Simulation summary

- (110) MgNNi surface (P4/mmm, No. 123), film thickness 8.8 Å: DFT-LDA work function φ 4.3 eV
- La2NiAu2 (C2/m), (010) surface, 8.0 Å film: r2SCAN meta-GGA mean density of states in a window of roughly ±0.2 eV centred on E$_F$ 0.644 states/eV per atom
- tungsten diarsenide (C2/m, No. 12), Ta incorporated on the W sublattice (TaW), 8.33% Ta-doped: r²SCAN+rVV10 mean density of states in a window of roughly ±0.4 eV centred on E$_F$ 0.388 states/eV per atom
- Br$_{10}$RbS$_2$Ta$_2$Tl$_3$ (Pmm2, No. 25): TPSS (remark: doubtful) harmonic mean of the directional hole effective masses 1.426 mₑ
- Hf2Nb2CN2 (Imm2), (010) surface, 11.2 Å film: HSE06 hybrid DFT (remark: doubtful: it includes the strain energy of another functional's geometry) surface energy σ 1.7 J/m^2
- Cu2Ge3O8 (C2/m), (110) surface, 9.7 Å film: HISS (remark: not the ground state) maximum site-projected spin moment 0.816 μ_B
- LuAP (Imma, No. 74), Pb incorporated on the Al sublattice (PbAl), substitution level 1/8: r2SCAN meta-GGA energy of substitution 9.9 eV
- Mn2ZrGe2 (I4/mmm), (100) surface, 3.8 Å film: r²SCAN+rVV10 total magnetic moment per atom 1.6 μ_B/atom